Simulation summary

According to r2SCAN+rVV10, an O atom (in C4H10AlO3; bonded to O and Al; accepting an H bond from O) of the adsorbed product of the step O-AlEt2* + O3 → O-AlEt(OOOEt)* (earlier: AlEt3 monomer binds at O-H and loses Et as C2H6) on silanol-terminated SiO$_2$ (α-cristobalite, (101) face) with 4.9 single ≡Si–OH sites per nm² (coverage 0.61 per nm²) (remark: the product may have lower forms) has an oxygen–oxygen bond length of 1.45 Å, an O–Al bond length of 1.78 Å, a H···A contact length of the accepted hydrogen bond (D = O) of 1.62 Å and a height h above the top non-H atom of the adsorbate-free slab of 1.1 Å. At the r2SCAN with HSE06 band edges level, Er on the Mg site ($\mathrm{Er_{Mg}}$) in tetragonal magnesium fluoride (with the pure elements as reservoirs) (remark: the guest's 4f shell is frozen; not checked against measurements) shows a formation energy for E$_F$ in the middle of the band gap of -1.66 eV and a preferred defect charge q with the electron chemical potential at mid-gap of 1 e. According to r2SCAN molecular dynamics, the recoil ejection of SiHO from the surface of Si$_{0.5}$Ge$_{0.5}$(100)-(2×1):H, one H per dimer atom, with an added O areal density of 3.3 nm⁻² (kick along the outward normal to the group SiHO as a whole with ligands that it shared with its neighbours, which has 1 Si-Ge, 1 Si-O and 1 O-Si bonds to the surface and whose Si lies 1.36 Å below the highest atom, 1.22 nm² cell at 0 K, one trajectory after a recoil of 11.79 eV) has a PE gain (t = 7.86 fs) of 2.61 eV, a PE gain (t = 16.75 fs) of 5.54 eV, a PE gain (t = 28.75 fs) of 7.35 eV, a PE gain (t = 43.75 fs) of 8.47 eV, a PE gain (t = 63.25 fs) of 8.81 eV and a PE gain (t = 88.75 fs) of 8.01 eV. According to r2SCAN+rVV10, the band of the Si-N stretch of NH2 bonded to Si (3 modes per cell) at the reacting site before the step N-H* + Si(nPr)Cl3 → N-Si(nPr)Cl2* + HCl on β-Si3N4(0001) with 6.0 NH2 and 6.0 NH per nm² (1.5 nm² cell) (remark: such values missed their lab check in r2SCAN+rVV10) has a min. harmonic freq. in the band of 825 cm⁻¹, a harmonic wave number of the uppermost mode in the band of 846 cm⁻¹, a band position in the harmonic approximation with the electric vector perpendicular to the surface of 846 cm⁻¹ and an infrared absorption wavenumber (harmonic approx., in-plane field) of 829 cm⁻¹. At the r2SCAN ΔSCF on r2SCAN+rVV10 geometries level, a C atom (in a molecule with no bond to the surface; bonded to 3 H and C; one of 2 alike) of intact adsorbed tricarbonyl(2,3-dimethylbutadiene)ruthenium on amorphous Al2O3 with 7.2 OH per nm² (coverage 0.90 per nm²) (remark: its lab check passed, but had no case like this; one small patch, and a learned potential made the glass; the surface is metastable, as it has a lower form) shows a C 1s core-level binding energy (CLBE, from the surface's pre-adsorption vacuum level, aligned to one measured peak) of 290.34 eV. At the PBEsol on HSE06 geometries level, the complex formed by Si on the Ge site and Al on the Ge site ($\mathrm{Si_{Ge}}$–$\mathrm{Al_{Ge}}$) in α-quartz germanium oxide [P3$_1$21] (charge 0, spin 1/2, about C1 symmetry, nucleus: Ge with 4 O at 1.72 to 1.82 Å, 1.82 Å from the atom with the most spin) (remark: HSE06, which gave the structure, may spread the hole too far) shows a nuclear quadrupole coupling constant C$_Q$ of ⁷³Ge of -24.7 MHz and a net unpaired spin inside the atomic Voronoi polyhedron of -0.005 electrons. According to r2SCAN+rVV10, the etch step (*Si)2SiF2 + Br2(g) → (*Si)SiBrF2 + *SiBr (Br2 breaking the Si-Si back bond; once the site has reacted with 1 F2) on (111) surface of silicon with every outermost atom terminated by a single fluorine atom (1.15 nm² cell) (remark: not checked against measurements; an adsorbed atom starts beneath the surface; other bonds change too) has a ΔE (separated reactants → product) of -1.20 eV and a ΔE$_{rxn}$ (separated reactants → product, best site found) of -1.33 eV. At the r2SCAN+rVV10 level, a H adatom on Rh(100) (remark: this method missed its lab check on barriers; the program warned about an electronic state) shows an adatom migration barrier for hopping in the most favorable direction of 0.062 eV. At the r2SCAN+rVV10//rev-vdW-DF2 level, *CH$_3$C(O)O → *CH$_2$C(O)O + *H over Pt(111) (remark: the same calculation in rev-vdW-DF2 missed its lab check) shows a forward barrier E$_a$,fwd, referenced to the adsorbed reactant of 1.34 eV. At the DFT-HSE06 level, Ti on Si's site next to a vacancy of Si in 4H-SiC [P63mc] (on the hexagonal site of Si and the quasi-cubic site of Si, net spin 3 μB at charge -1 and 2 μB at charge -2) (remark: the same atoms are lower as another defect; the spin is unsure) shows a ΔQ (-1/-2) of 0.93 amu^½ Å and a largest atomic displacement between the -1 and -2 charge states of 0.08 Å. At the RPBE level, W diffusion along the coincidence interface of Ru(0001) with N-terminated wurtzite AlN(000-1) (matched at 4:3 surface cells, rotated by 30°, AlN strained by 0.5% and 0.5%) (remark: the same calculation in r2SCAN missed its lab check; an idealized interface) shows a ΔE$_{sub}$ of W relative to the most stable W state there of 0.00 eV and an energy of the W_Ru–V_Ru pair relative to the most stable W state there of 0.86 eV. At the rev-vdW-DF2 level, the reaction Ru(dmpd)2* → Ru(CH3C(CH2)CHC(CH2)CH2)(dmpd)* + H* on Ru(10-15) precovered with 11.8 H per nm² (1.69 nm² cell, dmpd: 2,4-dimethylpentadienyl) (remark: this method missed its lab check on clean surfaces' barriers; it binds differently on the clean surface) shows a change in apparent activation energy relative to the clean surface, both measured from the gas phase of 2.42 eV.